Formula & Space group & Case & Functional & Remark & Result \\
\hline
ScZrIn & I4mm & - & PBEsol & without LO-TO splitting & highest phonon wavenumber at q = 0 (without LO–TO splitting) 227 cm-1 \\
AgCu$_3$ & No. 74 & (001)-oriented surface, 14.8 Å film & optPBE-vdW & - & workfunction 4.70 eV \\
Cs$_2$CaCl$_2$I$_2$ & No. 139 & (100)-oriented surface, 5.4 Å film & GAM & - & calculated band gap 3.77 eV \\
cubic Laves phase NbCr$_2$ & - & copper at the niobium position, 1 in 8 & r2SCAN & - & energy of substitution 1.23 eV \\